A Bi$_{S}$ center in 2H-niobium disulphide (1 in 16) was studied in vdW-DF-cx (remark: doubtful: it includes the strain energy of another functional's geometry), where its ΔE$_{sub}$ equals 1.87 eV. An As$_{Si}$ center in Au$_3$RbSi [No. 146] (1 in 7) was studied in MS0 (remark: doubtful: it includes the strain energy of another functional's geometry), where its ΔE$_{sub}$ equals -0.12 eV. A Mg$_{Al}$ center in Al$_2$CdTe$_4$ [No. 111] (1 in 8) was studied in LDA (remark: doubtful: it includes the strain energy of another functional's geometry), where its ΔE$_{sub}$ equals 0.13 eV. A Ga$_{Ge}$ center in Au$_7$K$_4$Ge$_2$ [No. 166] (1 in 4) was studied in PET-OMat-S (machine-learned potential), where its ΔE$_{sub}$ equals 0.01 eV.